Simulation summary

With r2SCAN meta-GGA, we obtain for tetragonal ZrNbAs [I4/mmm] an average Bader volume per Zr atom of 15.7 Å³, an average Bader volume per Nb atom of 16.3 Å³ and an average Bader volume per As atom of 23.4 Å³.
Calculations on orthorhombic Ca2Ir2Cu [Immm] with r2SCAN meta-GGA yield an average Bader volume per Ca atom of 13.7 Å³, an average Bader volume per Ir atom of 27.5 Å³ and an average Bader volume per Cu atom of 18.0 Å³.
With r2SCAN meta-GGA, we obtain for InAl11O17 [P63/mmc] an average Bader volume per In atom of 29.8 Å³, an average Bader volume per Al atom of 3.3 Å³ and an average Bader volume per O atom of 14.1 Å³.
With r2SCAN+U, we obtain for trigonal LuFePoO6 [P-31c] an average Bader volume per Lu atom of 12.3 Å³, an average Bader volume per Fe atom of 7.6 Å³, an average Bader volume per Po atom of 11.6 Å³ and an average Bader volume per O atom of 13.9 Å³.
With r2SCAN meta-GGA, we obtain for rhombohedral MgNi3Si6 [R-3m] an average Bader volume per Mg atom of 6.5 Å³, an average Bader volume per Ni atom of 14.1 Å³ and an average Bader volume per Si atom of 15.4 Å³.
With r2SCAN meta-GGA, we obtain for hexagonal Ni2TiGa [P63/mmc] an average Bader volume per Ni atom of 13.6 Å³, an average Bader volume per Ti atom of 10.1 Å³ and an average Bader volume per Ga atom of 14.7 Å³.
With r2SCAN meta-GGA, we obtain for rhombohedral Ca3AgAl8 [R3m] an average Bader volume per Ca atom of 14.3 Å³, an average Bader volume per Ag atom of 24.7 Å³ and an average Bader volume per Al atom of 22.3 Å³.
With r2SCAN meta-GGA, we obtain for tetragonal CaPtAu2 [P4/mmm] an average Bader volume per Ca atom of 11.1 Å³, an average Bader volume per Pt atom of 21.0 Å³ and an average Bader volume per Au atom of 20.5 Å³.
Calculations on beta-Zn3(PO4)2 [P21/c] with r2SCAN meta-GGA yield an average Bader volume per Zn atom of 10.0 Å³, an average Bader volume per P atom of 2.8 Å³ and an average Bader volume per O atom of 14.5 Å³.
With r2SCAN meta-GGA, we obtain for hexagonal Hf3Ir2PdAl3 [P-62m] an average Bader volume per Hf atom of 13.4 Å³, an average Bader volume per Ir atom of 28.9 Å³, an average Bader volume per Pd atom of 28.4 Å³ and an average Bader volume per Al atom of 8.9 Å³.
Calculations on tetragonal La3ScMg4 [P4/mmm] with r2SCAN meta-GGA yield an average Bader volume per La atom of 32.6 Å³, an average Bader volume per Sc atom of 20.5 Å³ and an average Bader volume per Mg atom of 29.2 Å³.
Calculations on Li4Al3Ge3O12Cl [P-43n] with r2SCAN meta-GGA yield an average Bader volume per Li atom of 3.5 Å³, an average Bader volume per Al atom of 3.5 Å³, an average Bader volume per Ge atom of 7.8 Å³, an average Bader volume per O atom of 18.4 Å³ and an average Bader volume per Cl atom of 44.9 Å³.
With r2SCAN meta-GGA, we obtain for tetragonal La2Pd3AgAs4 [P-4m2] an average Bader volume per La atom of 22.1 Å³, an average Bader volume per Pd atom of 19.0 Å³, an average Bader volume per Ag atom of 18.6 Å³ and an average Bader volume per As atom of 20.4 Å³.
With r2SCAN meta-GGA, we obtain for MnPt4CuGa2 [P4/mmm] an average Bader volume per Mn atom of 9.6 Å³, an average Bader volume per Pt atom of 18.4 Å³, an average Bader volume per Cu atom of 10.3 Å³ and an average Bader volume per Ga atom of 10.6 Å³.
Calculations on hexagonal Ti2Ni12P7 [P-6] with r2SCAN meta-GGA yield an average Bader volume per Ti atom of 10.1 Å³, an average Bader volume per Ni atom of 10.1 Å³ and an average Bader volume per P atom of 13.9 Å³.
With r2SCAN meta-GGA, we obtain for monoclinic Hg2B12H12 [P21/c] an average Bader volume per Hg atom of 28.4 Å³, an average Bader volume per B atom of 6.7 Å³ and an average Bader volume per H atom of 10.6 Å³.
With r2SCAN meta-GGA, we obtain for tetragonal Ni2Pt6Ga [P42/mnm] an average Bader volume per Ni atom of 10.0 Å³, an average Bader volume per Pt atom of 16.3 Å³ and an average Bader volume per Ga atom of 9.6 Å³.
With r2SCAN meta-GGA, we obtain for orthorhombic La3Ag2Au [Cmmm] an average Bader volume per La atom of 24.2 Å³, an average Bader volume per Ag atom of 29.8 Å³ and an average Bader volume per Au atom of 32.4 Å³.
With r2SCAN meta-GGA, we obtain for FeNi9Si2 [P4/mmm] an average Bader volume per Fe atom of 9.9 Å³, an average Bader volume per Ni atom of 10.6 Å³ and an average Bader volume per Si atom of 10.9 Å³.
With r2SCAN+rVV10, we obtain for triclinic C13H9FO3 [P-1] an average Bader volume per C atom of 10.1 Å³, an average Bader volume per H atom of 5.6 Å³, an average Bader volume per O atom of 16.4 Å³ and an average Bader volume per F atom of 16.5 Å³.
Calculations on monoclinic Rb2Cd2Po2S [C2/m] with r2SCAN+rVV10 yield an average Bader volume per Rb atom of 30.1 Å³, an average Bader volume per Cd atom of 23.8 Å³, an average Bader volume per Po atom of 54.2 Å³ and an average Bader volume per S atom of 34.4 Å³.
Calculations on orthorhombic CaCo5Zn7 [Imm2] with r2SCAN meta-GGA yield an average Bader volume per Ca atom of 12.5 Å³, an average Bader volume per Co atom of 13.5 Å³ and an average Bader volume per Zn atom of 14.3 Å³.
Calculations on Ba2YTe3 [C2/m] with r2SCAN+rVV10 yield an average Bader volume per Ba atom of 29.3 Å³, an average Bader volume per Y atom of 17.9 Å³ and an average Bader volume per Te atom of 49.0 Å³.
Calculations on monoclinic Na3Ce2AgSe6 [C2/m] with r2SCAN+rVV10 yield an average Bader volume per Na atom of 9.5 Å³, an average Bader volume per Ag atom of 20.6 Å³, an average Bader volume per Ce atom of 19.3 Å³ and an average Bader volume per Se atom of 36.0 Å³.
Calculations on tetragonal RbLi2F3 [I4/mmm] with r2SCAN meta-GGA yield an average Bader volume per Rb atom of 22.1 Å³, an average Bader volume per Li atom of 3.0 Å³ and an average Bader volume per F atom of 14.9 Å³.
Calculations on monoclinic LiPtCl4 [C2/c] with r2SCAN+rVV10 yield an average Bader volume per Li atom of 3.5 Å³, an average Bader volume per Pt atom of 16.1 Å³ and an average Bader volume per Cl atom of 26.9 Å³.
Calculations on MnIn5I7 [Cm] with r2SCAN+U+rVV10 yield an average Bader volume per Mn atom of 15.9 Å³, an average Bader volume per In atom of 33.2 Å³ and an average Bader volume per I atom of 48.9 Å³.
With r2SCAN meta-GGA, we obtain for monoclinic ZnTiAs2O6 [Cm] an average Bader volume per Zn atom of 10.6 Å³, an average Bader volume per Ti atom of 7.3 Å³, an average Bader volume per As atom of 16.4 Å³ and an average Bader volume per O atom of 14.3 Å³.
With r2SCAN meta-GGA, we obtain for orthorhombic Fr2Al2As2O7 [Imm2] an average Bader volume per Fr atom of 40.6 Å³, an average Bader volume per Al atom of 3.6 Å³, an average Bader volume per As atom of 19.2 Å³ and an average Bader volume per O atom of 17.6 Å³.
With r2SCAN meta-GGA, we obtain for orthorhombic PtGeS [Pca21] an average Bader volume per Pt atom of 19.3 Å³, an average Bader volume per Ge atom of 13.9 Å³ and an average Bader volume per S atom of 18.1 Å³.
With r2SCAN meta-GGA, we obtain for NaC2N3 [P21/c] an average Bader volume per Na atom of 9.2 Å³, an average Bader volume per C atom of 5.7 Å³ and an average Bader volume per N atom of 17.7 Å³.
With r2SCAN meta-GGA, we obtain for tetragonal BaCaMgSn2 [I-4m2] an average Bader volume per Ba atom of 32.1 Å³, an average Bader volume per Ca atom of 15.9 Å³, an average Bader volume per Mg atom of 11.5 Å³ and an average Bader volume per Sn atom of 52.8 Å³.